When MnTi2O6 (space group Pbcn) is calculated with r²SCAN, the bulk modulus is 234 GPa.
When orthorhombic SnFeAg2Se4 (space group Pmn21, No. 31) is calculated with r²SCAN+rVV10, the D_calc is 5.67 g cm⁻³, the ΔE vs. competing phases is 46 meV per atom and the cohesive energy is 3.47 eV/atom.
We ran r²SCAN on a triclinic Ta14Ag15O42(110) slab (space group P-1, No. 2) (remark: perhaps lowered by a distortion) and found that its surface energy γ is 0.8 J m-2.
We ran r²SCAN on a monoclinic Mg2Li10O7(11-1) slab (space group C2/m, No. 12) and found that its r2SCAN molecular adsorption energy of H2 is -0.10 eV.